Computed values

| Compound | Space group | System | Method | Result |
|---|---|---|---|---|
| Pt₂NiIn | P4/mmm | - | PBEsol+DMFT | largest paramagnetic-state d-shell local moment at long times 0.466 μ_B; largest instantaneous d-shell moment m_inst 1.042 μ_B; mass enhancement factor 2.190 |
| MnNiGa | I4mm | - | PBEsol+DMFT | largest paramagnetic-state d-shell local moment at long times 2.815 μ_B; largest instantaneous d-shell moment m_inst 3.164 μ_B |
| TaPd | P4/nmm | - | PBEsol+DMFT | largest paramagnetic-state d-shell local moment at long times 0.020 μ_B; largest instantaneous d-shell moment m_inst 0.820 μ_B; mass enhancement factor 1.008 |
| Y₂NiAg | Amm2 | +6.75% [001]/[100] shear strain | PBEsol+DMFT | largest paramagnetic-state d-shell local moment at long times 0.044 μ_B; largest instantaneous d-shell moment m_inst 0.998 μ_B; mass enhancement factor 1.069 |
| CoPt4Ni | P4/mmm | +2.25% uniaxial strain along [100], other dimensions held | PBEsol+DMFT | largest paramagnetic-state d-shell local moment at long times 1.415 μ_B; largest instantaneous d-shell moment m_inst 1.842 μ_B; mass enhancement factor 2.199 |
| Zr₇Mo | P4/mmm | - | PBEsol+DMFT | largest paramagnetic-state d-shell local moment at long times 0.130 μ_B; largest instantaneous d-shell moment m_inst 1.779 μ_B; mass enhancement factor 1.017 |
| Co₅Al₃ | Im-3m | - | PBEsol+DMFT | largest paramagnetic-state d-shell local moment at long times 1.533 μ_B; largest instantaneous d-shell moment m_inst 1.838 μ_B; mass enhancement factor 4.399 |
| Ti3Sn | Pm-3m | - | PBEsol+DMFT | largest paramagnetic-state d-shell local moment at long times 0.374 μ_B; largest instantaneous d-shell moment m_inst 1.700 μ_B; mass enhancement factor 1.350 |
| TiNiSb | P4/nmm | - | PBEsol+DMFT | largest paramagnetic-state d-shell local moment at long times 0.220 μ_B; largest instantaneous d-shell moment m_inst 1.682 μ_B; mass enhancement factor 1.281 |
| Sr₂MnZnO₂S₂ | Cm | - | PBEsol+DMFT | largest paramagnetic-state d-shell local moment at long times 4.767 μ_B; largest instantaneous d-shell moment m_inst 4.792 μ_B |
| CdNiC2O6 | R-3 | +1% biaxial strain in the (0001) plane | PBEsol+DMFT | largest paramagnetic-state d-shell local moment at long times 1.882 μ_B; largest instantaneous d-shell moment m_inst 1.913 μ_B |
| Cu₂Ni₂AsP | P4mm | - | PBEsol+DMFT | largest paramagnetic-state d-shell local moment at long times 0.071 μ_B; largest instantaneous d-shell moment m_inst 0.983 μ_B; mass enhancement factor 1.187 |
| ZrTiN₂ | Pmmn | - | PBEsol+DMFT | largest paramagnetic-state d-shell local moment at long times 0.112 μ_B; largest instantaneous d-shell moment m_inst 1.429 μ_B; mass enhancement factor 1.133 |
| Ti2NiAg | Fm-3m | - | PBEsol+DMFT | largest paramagnetic-state d-shell local moment at long times 0.430 μ_B; largest instantaneous d-shell moment m_inst 1.714 μ_B; mass enhancement factor 1.440 |
| Rh₂PdZn₃ | P4/mmm | +1% (100) biaxial strain | PBEsol+DMFT | largest paramagnetic-state d-shell local moment at long times 0.072 μ_B; largest instantaneous d-shell moment m_inst 1.044 μ_B; mass enhancement factor 1.131 |
| FeIr₂Al₃ | P4/mmm | - | PBEsol+DMFT | largest paramagnetic-state d-shell local moment at long times 0.298 μ_B; largest instantaneous d-shell moment m_inst 1.607 μ_B; mass enhancement factor 1.343 |